DFT results

Calculations on a C atom (in C14H17Ru; bonded to 3 H and C) of the adsorbed product of the step Ru(EtCp)2 → C14H17Ru* + H* (Ru(EtCp)2 dissociates at a C-H bond of an ethyl's CH3) on clean Ru(0001) (coverage 0.99 × 10¹⁴ cm⁻²) with r²SCAN ΔSCF on r²SCAN+rVV10 geometries (remark: not checked against measurements; the product may have lower forms) yield an initial-state part of the C 1s shift (relative to C bonded to 3 H and C in gaseous Ru(EtCp)2, after adding the adsorbate-free surface's work function) of 1.84 eV.

Calculations on a C atom (in C2H5S; bonded to 3 H and C) of reacted EtSH (split into C2H5S (on La) and H (on O)) on hydroxylated hexagonal La2O3(0001), with 10.0 OH per nm² (coverage 0.83 per nm²) with r²SCAN ΔSCF on r²SCAN+rVV10 geometries (remark: not checked against measurements; one of several forms of this termination; the surface is metastable, as it has a lower form; other products may be lower) yield an initial-state part of the C 1s shift (relative to C bonded to 3 H and C in gaseous EtSH) of -0.82 eV.

Calculations on a C atom (in C2F3O2; bonded to 2 O and C) of the adsorbed product of the step OH* + CF3COOH → O2CCF3* + H2O on a-SiO2 (4.1 OH/nm²) (coverage 0.69 × 10¹⁴ cm⁻²) with r²SCAN ΔSCF on r²SCAN+rVV10 geometries (remark: not checked against measurements; one small patch, and a learned potential made the glass; the surface is metastable, as it has a lower form; the product may have lower forms) yield an initial-state contribution to the C 1s core-level shift relative to C bonded to 2 O and C in gas-phase CF3COOH of 0.61 eV.

With r²SCAN ΔSCF on r²SCAN+rVV10 geometries, we obtain for a C atom (in C4F5; bonded to 2 C and F) of reacted hexafluorobutadiene (split into C4F5 (on Hf and O) and F (on Hf)) on bare monoclinic HfO2(-111) (coverage 0.76 per nm²) (remark: not checked against measurements; other products may be lower) an initial-state part of the C 1s shift (relative to C bonded to 2 C and F in gaseous C4F6) of 0.48 eV.

With r²SCAN ΔSCF on r²SCAN+rVV10 geometries, we obtain for a C atom (in C2F3O2; bonded to 3 F and C) of the adsorbed product of the step OH* + CF3COOH → O2CCF3* + H2O on hydroxylated MgO(111) surface with 13.1 bridging OH groups per nm² (coverage 1.09 × 10¹⁴ cm⁻²) (remark: not checked against measurements; the product may have lower forms) an initial-state contribution to the C 1s core-level shift relative to C bonded to 3 F and C in gas-phase CF3COOH of -1.97 eV.

Calculations on a C atom (bonded to 2 O and C) of intact adsorbed acetic acid on bare Si0.5Ge0.5(100) slab with surface dimers buckled in a p(2 × 2) pattern (coverage 0.82 × 10¹⁴ cm⁻²) with r²SCAN ΔSCF on r²SCAN+rVV10 geometries (remark: not checked against measurements; one random arrangement of the alloy) yield an initial-state contribution to the C 1s core-level shift relative to C bonded to 2 O and C in gas-phase AcOH of 2.55 eV.

Calculations on a C atom (in C6H15O3Si; bonded to 2 H, O and C; C-O 1.43 Å, C-C 1.51 Å) of reacted Si(OEt)4 (split into C6H15O3Si (on W) and C2H5O (on W)) on clean W(110) (coverage 0.88 × 10¹⁴ cm⁻²) with r²SCAN ΔSCF on r²SCAN+rVV10 geometries (remark: not checked against measurements; other products may be lower) yield an initial-state part of the C 1s shift (relative to C bonded to 2 H, O and C in gaseous Si(OEt)4, after adding the adsorbate-free surface's work function) of 1.19 eV.

Calculations on a C atom (in CO2; bonded to 2 O, and to C of the surface) of reacted CO2 (turned into C2H3O2 (with CH3 from the slab, on Si)) on Si(111), with one CH3 on each top Si atom (coverage 0.87 per nm²) with r²SCAN ΔSCF on r²SCAN+rVV10 geometries (remark: not checked against measurements; other products may be lower) yield a C 1s BE shift, initial-state part (reference: C bonded to 2 O in gas-phase CO2) of -1.40 eV.

With r²SCAN ΔSCF on r²SCAN+rVV10 geometries, we obtain for a C atom (bonded to H, C and N; 3.0 Å above the adsorbate-free surface's top heavy atom) of intact adsorbed imidazole on clean Cu(111) (coverage 1.14 × 10¹⁴ cm⁻²) (remark: not checked against measurements) an initial-state part of the C 1s shift (relative to C bonded to H, C and N in gaseous imidazole, 1.37 and 1.37 Å from its heavy neighbours, after adding the adsorbate-free surface's work function) of 2.13 eV.

With r²SCAN ΔSCF on r²SCAN+rVV10 geometries, we obtain for a C atom (in C8H10O2Ru; bonded to 2 H, C and Ru; one of 2 alike) of the adsorbed product of the step Ru(dmbd)(CO)3 → Ru(dmbd)(CO)2* + CO* (dmbd = 2,3-dimethylbutadiene) on bare TiN(100) surface (coverage 0.86 × 10¹⁴ cm⁻²) (remark: not checked against measurements; the product may have lower forms) an initial-state part of the C 1s shift (relative to C bonded to 2 H, C and Ru in gaseous Ru(dmbd)(CO)3, after adding the adsorbate-free surface's work function) of -1.34 eV.

Calculations on a C atom (bonded to 3 H and C) of intact adsorbed EtSH on bare, distorted (100) surface of cubic TaN (coverage 0.65 × 10¹⁴ cm⁻²) with r²SCAN ΔSCF on r²SCAN+rVV10 geometries (remark: not checked against measurements; the thin slab distorts; the surface is metastable, as it has a lower form; the slab is probably too thin, so it may be 0.4 eV off) yield an initial-state part of the C 1s shift (relative to C bonded to 3 H and C in gaseous EtSH, after adding the adsorbate-free surface's work function) of 0.78 eV.

With r²SCAN ΔSCF on r²SCAN+rVV10 geometries, we obtain for a C atom (bonded to N and 3 C) of intact adsorbed tBuNH2 on bare RuAl(110) surface (coverage 1.00 × 10¹⁴ cm⁻²) (remark: not checked against measurements) an initial-state part of the C 1s shift (relative to C bonded to N and 3 C in gaseous tBuNH2, after adding the adsorbate-free surface's work function) of 1.75 eV.

Calculations on a C atom (in CHO2; bonded to H and 2 O) of reacted HCOOH (split into CHO2 (on Zn) and H (on O)) on fluorinated wurtzite ZnO(10-10), with 11.9 F per nm² (coverage 0.75 × 10¹⁴ cm⁻²) with r²SCAN ΔSCF on r²SCAN+rVV10 geometries (remark: not checked against measurements; the surface is metastable, as it has a lower form; other products may be lower) yield an initial-state part of the C 1s shift (relative to C bonded to H and 2 O in gaseous HCOOH) of 1.46 eV.

With r²SCAN ΔSCF on r²SCAN+rVV10 geometries, we obtain for a C atom (bonded to 3 H and C) of intact adsorbed acetic acid on bare Rh(111) (coverage 1.01 per nm²) (remark: not checked against measurements) a C 1s XPS shift, initial-state part (ref. C bonded to 3 H and 1 C in AcOH gas, Φ of adsorbate-free surface added) of 1.15 eV.

Calculations on C in an interstitial position (C_{i}) in alpha-aluminium oxide (charge 0, atom: C with 1 O at 1.31 Å and 2 Al at 1.91 to 1.96 Å, part of the defect) with r²SCAN ΔSCF (remark: such values missed their lab check) yield a C 1s BE shift due to initial-state effects, relative to the C-on-Al defect at q = +1 of -7.08 eV.

With r²SCAN ΔSCF on r²SCAN+rVV10 geometries, we obtain for a C atom (in C8H21N2Si; bonded to 3 H and C; one of 4 alike) of reacted SiH2(NEt2)2 (split into C8H21N2Si (on Co and Si) and H (on Co)) on uncovered (111) face of CoSi2 with a terminal silicon–cobalt–silicon trilayer (coverage 0.91 × 10¹⁴ cm⁻²) (remark: not checked against measurements; other products may be lower) an initial-state part of the C 1s shift (relative to C bonded to 3 H and C in gaseous SiH2(NEt2)2, after adding the adsorbate-free surface's work function) of 1.91 eV.

With r²SCAN ΔSCF on r²SCAN+rVV10 geometries, we obtain for a C atom (bonded to 2 H, N and C; one of 2 alike) of intact adsorbed HNEt2 on bare NiAl(110) (coverage 1.08 per nm²) (remark: not checked against measurements) an initial-state part of the C 1s shift (relative to C bonded to 2 H, N and C in gaseous HNEt2, after adding the adsorbate-free surface's work function) of 1.69 eV.

With r²SCAN ΔSCF, we obtain for interstitial C in monoclinic ZrO2 [P21/c] (charge +2, atom: C with 2 O at 1.31 to 1.33 Å and 2 Zr at 2.37 to 2.64 Å, part of the defect) (remark: such values missed their lab check) an initial-state C 1s binding-energy shift with respect to the C interstitial with charge +4 of -3.21 eV.

Calculations on a C atom (in C8H24N4Ta; bonded to 3 H and N; one of 8 alike) of the adsorbed product of the step Ta(NMe2)5 → Ta(NMe2)4* + NMe2* on clean Mo(110) (coverage 0.89 × 10¹⁴ cm⁻²) with r²SCAN ΔSCF on r²SCAN+rVV10 geometries (remark: not checked against measurements; the product may have lower forms) yield an initial-state part of the C 1s shift (relative to C bonded to 3 H and N in gaseous Ta(NMe2)5, after adding the adsorbate-free surface's work function) of 2.21 eV.

With r²SCAN ΔSCF on r²SCAN+rVV10 geometries, we obtain for a C atom (bonded to 2 O and C) of intact adsorbed acetic acid on bare GaAs(110) surface (coverage 0.74 × 10¹⁴ cm⁻²) (remark: not checked against measurements) an initial-state contribution to the C 1s core-level shift relative to C bonded to 2 O and C in gas-phase AcOH of 1.76 eV.

With r²SCAN ΔSCF on r²SCAN+rVV10 geometries, we obtain for a C atom (bonded to H, N and C; one of 2 alike) of intact adsorbed pyridine on amorphous Si3N4 bearing 4.3 NH2 groups and 4.3 NH groups per square nanometer (coverage 0.86 × 10¹⁴ cm⁻²) (remark: not checked against measurements; one small patch, and a learned potential made the glass; the surface is metastable, as it has a lower form) an initial-state part of the C 1s shift (relative to C bonded to H, N and C in gaseous pyridine) of 0.24 eV.

With r²SCAN ΔSCF on r²SCAN+rVV10 geometries, we obtain for a C atom (bonded to 3 H and C; one of 2 alike) of intact adsorbed HNEt2 on clean NiSi(010) surface (indexed in Pnma with b as the shortest axis) (coverage 0.89 × 10¹⁴ cm⁻²) (remark: not checked against measurements; the thin slab distorts; the surface is metastable, as it has a lower form) an initial-state part of the C 1s shift (relative to C bonded to 3 H and C in gaseous HNEt2, after adding the adsorbate-free surface's work function) of 1.66 eV.

With r²SCAN ΔSCF on r²SCAN+rVV10 geometries, we obtain for a C atom (bonded to 2 H, O and C) of intact adsorbed EtOH on clean Al(111) (coverage 0.91 × 10¹⁴ cm⁻²) (remark: not checked against measurements) an initial-state part of the C 1s shift (relative to C bonded to 2 H, O and C in gaseous EtOH, after adding the adsorbate-free surface's work function) of 1.63 eV.

With r²SCAN ΔSCF, we obtain for C on O's site in beta-Ga2O3 [C2/m] (charge 0, on the O site with 3 Ga at 1.84 to 1.94 Å, atom: C with 1 O at 1.62 Å and 3 Ga at 1.94 to 1.97 Å, part of the defect) (remark: such values missed their lab check) an initial-state C 1s binding-energy shift with respect to the C interstitial with charge +4 of -7.39 eV.